Simulation summary

In experiments on BaTe (Fm-3m), the cohesive energy is 707 kJ/mol (heats of formation) and the formation enthalpy is -1.4 eV/atom (298 K). In experiments on BaTe (phase not stated), the density is 5.13 g/cm³ (cubic). At the r²SCAN+rVV10 level, hexagonal BaTe (No. 194) shows an E_hull of 79 meV atom⁻¹, a cohesive energy of 4.40 eV per atom, a density ρ of 5.13 g/cm^3 and an E_form (SOC) of -2.029 eV per atom. At the DFT-r2SCAN level, monoclinic RuSbS (No. 14) shows an elastic stiffness C46 of -22.2 GPa. According to DFT-HSE06, rhombohedral NpSc3K3S8 (No. 166) has a calculated band gap of 2.8 eV. At the DFT-r2SCAN level, monoclinic Ir3Rh2S8 (No. 12) shows an interband part of Im ε(ω) at a photon energy of 0.5 eV of 22, an interband part of Im ε(ω) at a photon energy of 0.75 eV of 16, an interband part of Im ε(ω) at a photon energy of 1 eV of 17, an interband part of Im ε(ω) at a photon energy of 1.25 eV of 16, an interband part of Im ε(ω) at a photon energy of 1.5 eV of 17 and an interband part of Im ε(ω) at a photon energy of 2 eV of 13.